Simulation summary

At the PBEsol level, Zr₂S₃ (010) (C2/m, #12) (film thickness 16.1 Å) shows a density of states within about 0.2 eV of the Fermi level of 0.416 states/eV per atom.
At the HSE06 level, a (101̄0)-cut slab of FePt₂ (about 15 Å thick, with manganese in place of the outermost iron) shows a density of states within about 0.2 eV of the Fermi level of 0.336 states/eV per atom, a spin polarisation near the Fermi level of -31.51 % and a largest spin moment on one atom of 4.395 μB.
According to LDA (VWN), In₃Sn (111) (Pm3̄m, #221) (film thickness 10.8 Å) (remark: doubtful) has a density of states within about 0.2 eV of the Fermi level of 0.552 states/eV per atom.
According to r2SCAN, Sc₆O₅ (010) (C2/m, #12) (film thickness 9.4 Å) has a density of states within about 0.2 eV of the Fermi level of 0.589 states/eV per atom.
At the r2SCAN level, ZrTi4Ir (C2/m) shows a density of states within about 0.2 eV of the Fermi level of 0.978 states/eV per atom.
At the HSE06 level, the (10-10) surface of Ba2SrAu6 (P6/mmm) (7.1 Å film) shows a density of states within about 0.2 eV of the Fermi level of 0.260 states/eV per atom.
According to LDA, a (001)-cut slab of BaSr (about 10 Å thick, with calcium in place of the outermost strontium) has a density of states within about 0.2 eV of the Fermi level of 1.329 states/eV per atom.
According to PBEsol, TmAu₂ (001) (I4/mmm, #139) (film thickness 4.5 Å) has a density of states within about 0.2 eV of the Fermi level of 3.545 states/eV per atom, a spin polarisation near the Fermi level of -94.37 % and a largest spin moment on one atom of 1.328 μB.
At the r2SCAN level, Sc₃CoAg₂ (010) (Cmmm, #65) (film thickness 20.5 Å) shows a density of states within about 0.2 eV of the Fermi level of 0.746 states/eV per atom.
According to r2SCAN+SOC, LaPtBN (100) (P4/nmm, #129) (film thickness 5.7 Å) (remark: doubtful) has a density of states within about 0.2 eV of the Fermi level of 0.392 states/eV per atom.
At the PBEsol level, La₂Rh₂In (100) (P4/mbm, #127) (film thickness 11.4 Å) shows a density of states within about 0.2 eV of the Fermi level of 0.615 states/eV per atom.
According to HSE06, Sc₄GaC₂Bi (112̄0) (P6̄m2, #187) (film thickness 5.0 Å) has a density of states within about 0.2 eV of the Fermi level of 0.190 states/eV per atom.